First-principles data

ordered Cs0.5K1.5Pb2O3 (space group R3, #146) was studied in r2SCAN+rVV10, where its enthalpy of formation equals -1.43 eV/atom.

Sc6AlFeO2 (space group Fm-3m, #225) was studied in r²SCAN, where its atomic volume equals 16.7 Å3/atom.

Sb4Te4Se3S (space group P1) was studied in PET-OMAD-S+D3(BJ) (machine-learned potential) (remark: doubtful), where its energy relative to the composition-weighted average of SbTeSe and SbTeS in their C2/m forms equals 3.383 meV/atom.

NiCu2Si (space group I-4m2) was studied in r²SCAN, where its elastic stiffness c13 equals 184.9 GPa, its elastic stiffness c33 equals 216.0 GPa, its elastic stiffness c44 equals 92.79 GPa, its polycrystalline Poisson's ratio ν (Hill average) equals 0.377, its longitudinal acoustic velocity (polycrystalline average) equals 5.709 km s⁻¹ and its vt (polycrystal) equals 2.541 km s⁻¹.